DFT results

TiBr<sub>4</sub> adsorbed on silicon (100)-(2×1) terminated with one H per dimer atom, non-dissociative adsorption, θ = 0.85 nm⁻²; RPBE-D3//r2SCAN+rVV10 (remark: not checked against measurements); energy of adsorption, negative when adsorption is favorable -0.46 eV
gas-phase reaction CH2CHCHCHCCH → CH2CCHCHCCH + H; a collision-limit estimate on PBE0-D3(BJ) with Lindemann falloff (remark: not checked against measurements); log10 of the upper limit to the rate constant in s⁻¹ at 300 °C in 100 Pa of N<sub>2</sub> -17.5
a-BN (sp²), one N2 molecule, energetically preferred site in one glass model, centered 2.74 Å from the nearest atom of the unperturbed network, closest approach N–B at 2.82 Å, guest at rest; r2SCAN+rVV10 (remark: the glass is a bond-switching model; for the intact gas, which may also react with the glass); net charge of the molecule from Bader analysis -0.05 e; bond length r of the molecule 1.113 Å; maximum displacement d<sub>max</sub> of any glass atom 0.20 Å; energy cost of deforming the glass 0.07 eV
gaseous WHBr5; PBE0-D3(BJ); total dipole moment 1.17 D; HOMO energy, E<sub>HOMO</sub> -7.60 eV; calculated E<sub>gap</sub> (HOMO-LUMO) 3.00 eV; ZPE 33.8 kJ/mol; standard molar entropy S°_m(298 K) 473 J/(mol K); harmonic wavenumber of the most intense infrared absorption 265 cm-1
gas-phase reaction TaF2(OH)3 → TaF2(OH)2 + OH; a collision-limit estimate on CCSD(T)//PBE0-D3(BJ) (remark: not checked against measurements); log10 of an upper bound on the high-pressure rate constant in s⁻¹ at 200 °C -35.0; log10 of an upper bound on the high-pressure rate constant in s⁻¹ at 300 °C -25.7; log10 of an upper bound on the high-pressure rate constant in s⁻¹ at 400 °C -19.1
non-crystalline InGaZnO<sub>4</sub> formed by cooling at 270 kelvin per picosecond, O atom (bonded to 1 In and 2 Ga; 3.91 Å from the defect) at an O vacancy holding two H (charge 0; as two H on metals; the missing O was bonded to 2 In, 1 Ga and 1 Zn; nearest metals Ga at 1.8 Å, In at 2.2 Å, In at 2.3 Å, Zn at 2.3 Å and In at 3.6 Å); HSE06 on r2SCAN geometries (remark: such values missed their lab check; a learned potential made the glass); C_Q(¹⁷O) 6.53 MHz
pristine C54-TiSi<sub>2</sub>(001), tricarbonyl(1,3-cyclohexadiene)ruthenium adsorbed, 1.57 nm² of surface per supercell; transition-state theory on optB88-vdW//r2SCAN+rVV10 (remark: not checked against measurements; includes a rearrangement of the surface; the adsorbed molecule has a nearly broken bond; the slab has a lower form); Arrhenius E<sub>a</sub> for molecular desorption at 250 °C 2.92 eV; log10[k<sub>des</sub>,mol (s⁻¹)] at 150 °C -13.2; log10[k<sub>des</sub>,mol (s⁻¹)] at 250 °C -6.5; log10[k<sub>des</sub>,mol (s⁻¹)] at 350 °C -2.0; log10[k<sub>des</sub>,mol (s⁻¹)] at 450 °C 1.2
amorphous Ta2O5 with 4.7 OH per nm², carrying the product of O-H* + Ru(dmbd)(CO)3 → O-Ru(CO)3(dmbd·H)*, reaction Ru(CO)3(dmbd·H)* + H2 → RuH(CO)3* + dmbd·H2, 1.27 nm² of surface per supercell; r2SCAN+rVV10 (remark: one patch of a glass that a learned potential made; the precursor's own reaction is doubtful; the slab has a lower form); net Bader charge of the reacting Ru atom at the TS 1.06 e; net Bader charge of the reacting C atom at the TS -0.23 e
gas-phase dissociation Nb(NMe2)2⁺ → Nb(NMe2)⁺ + NMe2; ωB97M-V//ωB97X-D3(BJ) (remark: not checked against measurements); dissociation energy at 0 K 3.84 eV
CF3C(O)O adsorbed on Ru(0001); rev-vdW-DF2; net atoms-in-molecules (AIM) charge of the adsorbate -0.64 e; adsorption-induced work function shift Δφ for a surface area of 1.02 nm² per adsorbate 0.31 eV; harmonic ν<sub>max</sub> of the adsorbate 1534 cm-1
Li<sub>2</sub>PtGa (#216), r²SCAN geometry; PBEsol + Boltzmann transport with a constant mean free path (remark: the same calculation in r2SCAN missed its lab check; the mean Hall coefficient's sign depends on the scattering that is assumed); ordinary Hall coefficient for ω<sub>cτ</sub> ≪ 1 at 295 K (R<sub>H</sub> < 0 for electrons) -0.282 ×10⁻¹⁰ m³/C
3C-SiC (F-43m), Pd on C's site, charge +2, no free-carrier scattering; PBEsol (partly with r2SCAN force constants) + T-matrix and Boltzmann transport (remark: the same calculation in r2SCAN missed its lab check on dopants that give free carriers; the defect's scattering is probably a little low; may not be converged in the phonon mesh; rough, as it's largely extrapolated to long waves; from a small supercell, whose images affect the defect strongly); phonon thermal conductivity at 300 K and a defect density of 1 × 10²¹ cm⁻³ 50.1 W m⁻¹ K⁻¹
amorphous InZnO_x (In/Zn = 1/1), O atom (neighbours In at 2.09 Å (which has 4 O), In at 2.12 Å (5 O), In at 2.19 Å (6 O), Zn at 2.30 Å (5 O); 2.5 Å from the defect) at interstitial H (charge -1; as H on metal; nearest metals In at 2.0 Å, In at 2.0 Å, Zn at 2.8 Å, In at 2.9 Å and In at 3.8 Å); HSE06 ΔSCF on r2SCAN geometries (remark: not checked against measurements; a learned potential made the glass; usually not the lowest form at this charge; without the cell's charged background, about 0.2 eV higher per unit of positive charge); ΔE<sub>B</sub>(O 1s) with respect to the pristine-film O average -0.50 eV
transition state of the gas-phase reaction Al(CH3CH(CH3)O)(CH3)2 + cyclo[OSiH2OSiH2OSiH2OSiH2] → Al(OSiH2OSiH2OSiH2OSiH2CH3)(CH3CH(CH3)O)(CH3), singlet path; second reactant: a molecular model of a siloxane ring of four Si; surface modeled: silica; ωB97X-D3(BJ); magnitude of the imaginary vibrational frequency 158 cm-1; internuclear distance R(Al–Si) of the additional bond between the two reactant fragments 2.64 Å; bond order (Mayer) of the additional Al···Si bonding interaction between the reactants 0.19; Hirshfeld charge of the first reactant fragment 0.16 e
Zr<sub>2</sub>Si (dizirconium silicide) (#140), (111) single crystal, in-plane transport perpendicular to [10-1], fully diffuse surface scattering (p = 0); r2SCAN + a Boltzmann size-effect model (remark: not checked against measurements; its bulk resistivity comes from a calculation that missed its lab check); film resistivity ρ at t = 5 nm, T = 295 K 54.3 uOhm cm; film resistivity ρ at t = 10 nm, T = 295 K 41.7 uOhm cm; film resistivity ρ at t = 20 nm, T = 295 K 34.7 uOhm cm
the reaction CH2CHC(O)CHCCHC* → CHCHC(O)CHCCHC* + H* on Ni(111); rev-vdW-DF2 (remark: this method missed its lab check); barrier height from the adsorbed reactant to the transition state 0.92 eV
the aqueous cleavage of the Si-O bond of Si(OH)2F-OSi(OH)3 (a cluster model of SiO2) by water (helped by H3PO4), 3 further explicit waters, etchant at 1 mol/L, associative path; LC-ωPBE-D3(BJ)/SMD//B3LYP-D4 (remark: this method missed its lab check; in ωB97M-V/SMD it lies below a neighboring minimum, so is no barrier from that side); free energy of the second transition state (2 hydrogen transfers) with respect to the isolated reactants at 25 °C 44.0 kJ/mol; G(TS3, Si-O breaking) − ΣG(isolated reactants) at 25 °C 50.9 kJ/mol
(001) silicon with a nitrided SiO<sub>2</sub> dielectric, O atom (bonded to 2 Si at 1.63 to 1.65 Å with an angle of 122°; 5.6 Å into the amorphous SiO2 from the interface) in a stack; PBEsol ΔSCF on HSE06 geometries (remark: atoms' shifts narrowly missed their lab check; one small model of the interface); O 1s chemical shift from the average binding energy in the bulk-like region of the amorphous SiO<sub>2</sub> -0.04 eV; initial-state (IS) term of the O 1s core-level shift (CLS) with the mean line inside the amorphous SiO<sub>2</sub> taken as zero -0.03 eV; core-hole screening contribution to the O 1s shift with respect to the average line in the interior of the amorphous SiO<sub>2</sub> -0.01 eV
TiN (titanium nitride) (#225), [011] step on the (100) surface, unreconstructed single-layer step, vicinal (5 -1 1) surface, terrace width 7.4 Å, second most stable edge termination in PBEsol at mid-range chemical potentials, lowest-coordinated atom Ti (CN 3), deficit of 0.5 N atoms per period relative to bulk and terraces, averaged over N atoms with CN 5 (cutoff 2.53 Å); DFT (PBEsol); displacement u<sub>⊥</sub> from the bulk lattice site (normal to the vicinal plane, positive outwards) 0.06 Å; mean signed deviation of bond lengths from their bulk values -0.8 %
amorphous In2O3, O atom (neighbours In at 2.11 Å (which has 5 O), In at 2.11 Å (5 O), In at 2.15 Å (5 O), In at 2.30 Å (5 O)), defect-free, quenched sample 3; HSE06 ΔSCF on r2SCAN geometries (remark: not checked against measurements; a learned potential made the glass); ΔE<sub>B</sub>(O 1s) with respect to the pristine-film O average 0.75 eV
Rh(111) with 9.1 F per nm² on its terrace, etch step *RhF3 + *F → RhF4(g) (the Rh is an adatom, and takes F from the terrace), 0.99 nm² cell; r2SCAN+rVV10 (remark: r2SCAN+rVV10's magnetism here may be an artefact); zero-point correction to the activation barrier -0.01 eV
clean (111) surface of platinum, MoCl5 adsorbed on a full inhibitor layer of bis(dimethylamino)dimethylsilane (bound by SiMe2(NMe2)2 → SiC6H17N2* + ½ H2; 1.2 per nm²), 1.67 nm² of surface per supercell; transition-state theory on rev-vdW-DF2//r2SCAN+rVV10 (remark: not checked against measurements; its electronic state is in doubt; with estimated vibrations); Arrhenius E<sub>a</sub> for molecular desorption at 400 °C 2.95 eV; log10[k<sub>des</sub>,mol (s⁻¹)] at 250 °C -10.3; log10[k<sub>des</sub>,mol (s⁻¹)] at 400 °C -4.0; log10[k<sub>des</sub>,mol (s⁻¹)] at 550 °C 0.1
a 3-layer stack of WSe2 in AbA BcB CaC stacking, sites lettered from the bottom, anions in capitals; rev-vdW-DF2 with spin-orbit coupling (remark: not checked against measurements); valence band edge E<sub>v</sub>(K) relative to the vacuum above the top surface -5.085 eV; layer 1 character of the valence-band maximum (bottom layer = 1) 0.00 %; layer 2 character of the valence-band maximum (bottom layer = 1) 1 %; layer 3 character of the valence-band maximum (bottom layer = 1) 99 %; conduction-band minimum (CBM) located 0.56 of the way from Γ to K, measured from the upper-surface vacuum level -4.119 eV; layer-projected weight of the conduction band minimum (CBM) on layer 1 from the bottom 39 %
LiRuIn<sub>2</sub> (#225), no grain boundaries, completely diffuse surface scattering, orientation average; r2SCAN + a Boltzmann size-effect model (remark: not checked against measurements; its bulk resistivity comes from a calculation that missed its lab check); 295 K resistivity of a square nanowire, 5 nm × 5 nm cross-section 30.5 uOhm cm; 295 K resistivity of a square nanowire, 10 nm × 10 nm cross-section 20.7 uOhm cm; 295 K resistivity of a square nanowire, 20 nm × 20 nm cross-section 15.8 uOhm cm; 295 K resistivity of a square nanowire, 50 nm × 50 nm cross-section 12.9 uOhm cm
gas-phase ligand exchange Si(CH3)3(N(CH3)2) + Al(CH3)3 → Si(CH3)4 + Al(N(CH3)2)(CH3)2; PBE0-D3(BJ)//ωB97X-D3(BJ) (remark: not checked against measurements); enthalpy change of the reaction at 298 K -42.8 kJ/mol
methyl-capped low-cristobalite SiO<sub>2</sub>(101) with 2.4 trimethylsiloxyl groups and 2.4 OH per nm², etch step (*O)Si(CH3)3 + HF(g) → (*O)SiF(CH3)2 + CH4(g) (HF replacing CH3), periodic surface cell, 1.63 nm² in area; transition-state theory on rev-vdW-DF2//r2SCAN+rVV10 (remark: r2SCAN+rVV10 missed its lab check on barriers); common logarithm of the reaction frequency per free site in s⁻¹ at 25 °C, gas supplied at 1 Torr -17.9; common logarithm of the reaction frequency per free site in s⁻¹ at 250 °C, gas supplied at 1 Torr -9.2; common logarithm of the reaction frequency per free site in s⁻¹ at 600 °C, gas supplied at 1 Torr -4.5; log10(k/s⁻¹) from the adsorbed state at 25 °C -13.3; log10(k/s⁻¹) from the adsorbed state at 250 °C -2.5; log10(k/s⁻¹) from the adsorbed state at 600 °C 3.2
GaAs (gallium arsenide) (#216), constant hydrostatic P = 4 GPa, tension ∥ [100], other σ<sub>ij</sub> relaxed, σ and ε referenced to the state under P alone; r2SCAN meta-GGA; volume strain ε<sub>V</sub> in tension at ε = 1% 0.3 %; volume strain ε<sub>V</sub> in tension at ε = 2.5% 0.9 %; volume strain ε<sub>V</sub> in tension at ε = 5% 1.8 %; volume strain ε<sub>V</sub> in tension at ε = 7.5% 2.8 %; volume strain ε<sub>V</sub> in tension at ε = 10% 3.9 %; volume strain ε<sub>V</sub> in tension at ε = 12.5% 5.2 %
unsupported 3-cation-layer ZrO<sub>2</sub> (011) slab cleaved from the antipolar Pbca phase, indexing cell: 10.1 × 5.3 × 5.1 Å, adsorbates: none; r2SCAN on r2SCAN+rVV10 geometries (remark: not checked against measurements); relative energy of the parent bulk polymorph, referenced to bulk monoclinic P21/c 39.8 meV per cation
α-AlF3(01-12) with one added AlF3 unit, reaction Al* + 3 F* + 2 HCOOH(g) → AlF(HCOO)2(g) + 2 HF(g) at the added Al atom (originally bonded to 5 F), 1.92 nm² cell; ωB97M-V//r2SCAN+rVV10 (remark: r2SCAN+rVV10 missed its lab check on which materials etch); ΔE<sub>overall</sub> per atom removed 3.10 eV
amorphous In-Ga-Zn oxide (In:Ga:Zn = 1:3:2), In atom (bonded to 6 O; to 5 O without the defect; 2.92 Å from the defect) at interstitial H (charge +1; as a hydroxyl; nearest metals Ga at 2.3 Å, Zn at 2.7 Å, In at 2.7 Å, Ga at 2.9 Å and In at 2.9 Å); r2SCAN meta-GGA (remark: not checked against measurements; a learned potential made the glass; without the cell's charged background, about 0.2 eV higher per unit of positive charge; with the core hole its sign may differ); initial-state In 1s core-level shift (CLS) from the mean In binding energy in the defect-free film 0.41 eV; initial-state In 1s core-level binding energy shift relative to the same atom in the defect-free structure 0.11 eV
CH<sub>3</sub>C(N)NC(CH<sub>2</sub>)CO adsorbed on the Cu (111) facet; r2SCAN+rVV10//rev-vdW-DF2 (remark: the same calculation in rev-vdW-DF2 missed its lab check); formation energy w.r.t. CH<sub>4</sub>(g) + H<sub>2</sub>O(g) + NH<sub>3</sub>(g) + H<sub>2</sub>(g) 8.79 eV
decomposition of surface-bound CH<sub>3</sub>NH to CH<sub>2</sub>NH* and H* on Ru/Si-terminated CsCl-type RuSi (110); harmonic transition-state theory on rev-vdW-DF2 (remark: this method missed its lab check on barriers); log₁₀ of the forward rate constant k<sub>f</sub> (s⁻¹) at 200 °C 4.2; log₁₀ of the forward rate constant k<sub>f</sub> (s⁻¹) at 300 °C 5.6; log₁₀ of the forward rate constant k<sub>f</sub> (s⁻¹) at 400 °C 6.6; common logarithm of the rate constant of the back reaction in s⁻¹ per site, at 300 °C and unit coverages 8.1